Calculations on a random alloy of Cd₀.₇₅V₀.₂₅S [No. 186] with r²SCAN+rVV10 yield an average nearest-neighbor distance d(Cd–S) of 2.54 Å and an average nearest-neighbor distance d(V–S) of 2.40 Å. Calculations on a random alloy of B₀.₉₃₈Mo₀.₀₆₂P [No. 216] with r²SCAN yield an average nearest-neighbor distance d(B–P) of 1.98 Å and an average nearest-neighbor distance d(Mo–P) of 2.27 Å. Calculations on a random alloy of AgInSe₀.₅S₁.₅ [No. 122] with r²SCAN+rVV10 yield an average nearest-neighbor distance d(Ag–Se) of 2.66 Å, an average nearest-neighbor distance d(Ag–S) of 2.54 Å, an average nearest-neighbor distance d(In–Se) of 2.58 Å and an average nearest-neighbor distance d(In–S) of 2.48 Å. Calculations on a random alloy of Cd0.95Sn0.05Se [P63mc] with r²SCAN+rVV10 yield an average nearest-neighbor distance d(Cd–Se) of 2.65 Å and an average nearest-neighbor distance d(Sn–Se) of 2.83 Å.